| compound | case | method | remark | result |
|---|---|---|---|---|
| first intermediate in the aqueous cleavage of the Si-N bond of Si(NHSiH3)(OSiH3)(OH)-NHSiH3 (a cluster model of silicon oxynitride) by water (helped by H3PO4) | 3 further explicit waters, etchant at 1 mol/L, associative path; at this point: adduct | B3LYP-D4/C-PCM | - | d(Si–N) for the bond to the leaving group 2.005 Å |
| first intermediate in the aqueous cleavage of the Si-N bond of Si(OH)3-NH2 (a cluster model of silicon nitride) by OH⁻ with N(CH3)4⁺ | 3 further explicit waters, etchant at 1 mol/L, its parts already together, associative path; at this point: adduct | B3LYP-D4/C-PCM | - | d(Si–N) for the bond to the leaving group 1.762 Å |
| second intermediate species in Si–N bond rupture via H3PO4 attack on Si(NHSiH3)(NH2)2-NH2 (a molecular model of silicon nitride) in water | 3 further explicit waters, etchant at 1 mol/L, associative path; at this point: adduct | B3LYP-D4/C-PCM | - | d(Si–N) for the bond to the leaving group 1.961 Å; Si–O bond distance (new bond) 1.673 Å; ∠(new bond, bond to LG) 91 ° |
| the fourth transition state in the aqueous cleavage of the Si-N bond of Si(OH)3-NH2 (a cluster model of silicon nitride) by F⁻ | 3 further explicit waters, etchant at 1 mol/L, associative path; at this point: Si-N breaks | B3LYP-D4/C-PCM | - | d(Si–N) for the bond to the leaving group 2.435 Å; imaginary frequency magnitude 160 cm⁻¹ |
| first transition state (TS1) for breaking the Si-N bond of the Si3N4 model cluster Si(NH2)3-NHSiH3 with H2SO4 in water | 3 further explicit waters, etchant at 1 mol/L, its parts already together, associative path; at this point: Si-O forms | B3LYP-D4/C-PCM | - | d(Si–N) for the bond to the leaving group 1.677 Å; imaginary frequency magnitude 49 cm⁻¹; forming Si–O bond distance 2.827 Å; angle between the incoming and leaving groups at the reaction center 82 ° |
| the third transition state in the aqueous cleavage of the Si-N bond of Si(NH2)(OH)2-N(SiH3)2 (a cluster model of silicon nitride) by water | 3 further explicit waters, in pure water, associative path; at this point: Si-N breaks and H transfer | B3LYP-D4/C-PCM | - | d(Si–N) for the bond to the leaving group 2.115 Å; imaginary frequency magnitude 672 cm⁻¹ |
| third transition state in the aqueous cleavage of the Si-N bond of Si(NH2)3-N(SiH3)2 (a cluster model of silicon nitride) by H3PO4 with H3O⁺ | 3 further explicit waters, etchant at 1 mol/L, its parts already together, associative path; at this point: Si-O forms | B3LYP-D4/C-PCM | - | d(Si–N) for the bond to the leaving group 1.718 Å; imaginary frequency magnitude 93 cm⁻¹; forming Si–O bond distance 2.998 Å; angle between the incoming and leaving groups at the reaction center 173 ° |
| gas-phase reaction Hf(CH3)2Cp2 + cyclo[NHSiH2NHSiH2] → Hf(NHSiH2NHSiH2(cyclo[CHCHCHCHCH]))(CH3)2Cp | second reactant: a molecular model of a silazane ring of two Si; surface modeled: silicon nitride | ωB97X-D3(BJ) | a structure keeps a stray imaginary mode | bond distance d(Si–N) (reactant 2, reacting bond) 1.73 Å; MBO(Si–N) for the reacting bond in the second reactant 1.05; q_Hirshfeld(Si) at the reaction site in reactant 2 0.42 e |